First-principles data

Compound & System & Theory & Remark & Net spin moment (charge state +2) [μB] & Length of the C atom's shortest bond, to N (charge state +2) [Å] & Intrinsic atomic orbital (IAO) charge of the C atom (charge state +2) [e] \\
\hline
C interstitial near the 4H-SiC(11-20)/nitrided SiO2 interface & 0.9 Å from interface 2 on the amorphous SiO2 side, 1 N neighbours at q = +2, 1 H, 1 O and 2 Si neighbours at q = -2 & HSE06 & one site in one model & 0.00 & 1.211 & 0.23 \\